Simulation summary

## intermediate in the gas-phase ligand-exchange reaction YCl3 + AlI3 → YCl2I + AlClI2, singlet state, after bond formation but before bond cleavage
ωB97X-D3(BJ) results
distance between the Y and Cl atoms whose bond is broken in the reaction: 2.84 angstrom
Mayer bond order (MBO) of the Y–Cl bond cleaved during the reaction: 0.33
distance between the Al and I atoms whose bond is broken in the reaction: 2.56 angstrom
Mayer bond order (MBO) of the Al–I bond cleaved during the reaction: 0.81
r(Y–I) for the bond made in the reaction: 3.01 angstrom
Y-I MBO (bond formed on reaction): 0.53